formula	symmetry	method	result
Er2FeC4	Ibam	DFT-r2SCAN	states at the Fermi level per eV per atom of its element (Er 5d) 0.021; states at the Fermi level per eV per atom of its element (Fe 3d) 0.067; states at the Fermi level per eV per atom of its element (C 2p) 0.014
HgGeSb2	I-42d	r2SCAN+rVV10	states at the Fermi level per eV per atom of its element (Hg 5d) 0.003; states at the Fermi level per eV per atom of its element (Ge 4s) 0.006; states at the Fermi level per eV per atom of its element (Ge 4p) 0.009; states at the Fermi level per eV per atom of its element (Sb 5s) 0.002; states at the Fermi level per eV per atom of its element (Sb 5p) 0.031
Pd3Ga2	I4/mmm	DFT-r2SCAN	states at the Fermi level per eV per atom of its element (Pd 4d) 0.23; states at the Fermi level per eV per atom of its element (Ga 4s) 0.069; states at the Fermi level per eV per atom of its element (Ga 4p) 0.28
Al4Ga2Hf3	C2/m, No. 12	DFT-r2SCAN	states at the Fermi level per eV per atom of its element (Hf 5d) 0.44; states at the Fermi level per eV per atom of its element (Ga 4s) 0.007; states at the Fermi level per eV per atom of its element (Ga 4p) 0.14; states at the Fermi level per eV per atom of its element (Al 3p) 0.095
Sr2GaSbP	P21/m	r2SCAN+rVV10	states at the Fermi level per eV per atom of its element (Sr 4d) 0.39; states at the Fermi level per eV per atom of its element (Ga 4s) 0.13; states at the Fermi level per eV per atom of its element (Ga 4p) 0.50; states at the Fermi level per eV per atom of its element (Sb 5s) 0.053; states at the Fermi level per eV per atom of its element (Sb 5p) 0.32; states at the Fermi level per eV per atom of its element (P 3p) 0.20
Na3Np3PuS8	R-3m, No. 166	DFT-r2SCAN	states at the Fermi level per eV per atom of its element (Np 6d) 0.10; states at the Fermi level per eV per atom of its element (Np 5f) 0.85; states at the Fermi level per eV per atom of its element (Pu 6d) 0.046; states at the Fermi level per eV per atom of its element (Pu 5f) 2.91; states at the Fermi level per eV per atom of its element (S 3p) 0.13
Ge6V6Zr	P6/mmm, No. 191	DFT-r2SCAN	states at the Fermi level per eV per atom of its element (Zr 4d) 0.20; states at the Fermi level per eV per atom of its element (V 3d) 0.73; states at the Fermi level per eV per atom of its element (Ge 4s) 0.006; states at the Fermi level per eV per atom of its element (Ge 4p) 0.078
γ-Ni31Si12	-	DFT-r2SCAN	states at the Fermi level per eV per atom of its element (Ni 3d) 0.60; states at the Fermi level per eV per atom of its element (Si 3p) 0.28
FeRu5	Amm2, No. 38	DFT-r2SCAN	states at the Fermi level per eV per atom of its element (Fe 3d) 0.60; states at the Fermi level per eV per atom of its element (Ru 4d) 0.70
C2MgSbSc4	P-6m2, No. 187	DFT-r2SCAN	states at the Fermi level per eV per atom of its element (Sc 3d) 0.47; states at the Fermi level per eV per atom of its element (C 2p) 0.024; states at the Fermi level per eV per atom of its element (Sb 5s) 0.012; states at the Fermi level per eV per atom of its element (Sb 5p) 0.27
CoIr8	I4/mmm, No. 139	DFT-r2SCAN	states at the Fermi level per eV per atom of its element (Co 3d) 0.82; states at the Fermi level per eV per atom of its element (Ir 5d) 0.89
NiPtRuU	Pmmm, No. 47	DFT-r2SCAN	states at the Fermi level per eV per atom of its element (U 6d) 0.12; states at the Fermi level per eV per atom of its element (U 5f) 2.28; states at the Fermi level per eV per atom of its element (Ni 3d) 0.44; states at the Fermi level per eV per atom of its element (Ru 4d) 0.24; states at the Fermi level per eV per atom of its element (Pt 5d) 0.21